First-principles data

| formula | symmetry | method | result | experiment |
|---|---|---|---|---|
| Hg2SO4 | P2/c | r²SCAN+rVV10 | E_hull 0.0 meV per atom; E_coh 3.36 eV/atom; density 7.20 g cm⁻³; heat of formation with spin-orbit effects included -1.070 eV/atom | formation enthalpy -743.09 kJ/mol (298 K) |
| vlodavetsite (Ca2Al(SO4)2ClF2·4H2O) | - | DFT (r2SCAN) | E_hull 2 meV per atom; E_coh 4.44 eV/atom; density 2.38 g cm⁻³ | - |
| silver bismuth disulfide | #166 | DFT (r2SCAN) | E_hull 10 meV per atom; E_coh 3.08 eV/atom; density 7.11 g cm⁻³; heat of formation with spin-orbit effects included -0.232 eV/atom | AgBiS2 (matildite, P-3m1): density 6.99 g/cm³ (calculated from X-ray cell); AgBiS2 (phase not stated): formation enthalpy -118.6 kJ/mol (298 K, EMF) |
| Ba2WO3F4 | Cc | DFT (r2SCAN) | E_hull 0.0 meV per atom; E_coh 5.86 eV/atom; density 6.15 g cm⁻³; heat of formation with spin-orbit effects included -3.451 eV/atom | - |